At the HSE level, an In dangling bond (backed by two As and one O) with added OH near the interface of Al2O3 on In-terminated InAs(001) (0.5 Å into InAs from its cation-terminated (001) underside, which forms interface 2 with Al2O3) (remark: one site in one model; shallow levels aren't counted; a lower structure may be missing; the passivant also bonds to other atoms) shows a stable charge state for EF from EV to EC in InAs of 0.00 e.
According to HSE, As substituting for In near the interface of HfO2 with In-terminated InAs(001) (0.1 Å into the amorphous HfO2 from interface 2, the lower cation-terminated (001) face of InAs against HfO2, at a site bonded to 2 As + 3 O) (remark: one site in one model; shallow levels aren't counted; includes a wider rearrangement of the stack) has a stable charge state for EF from EV to EC in InAs of 0.00 e.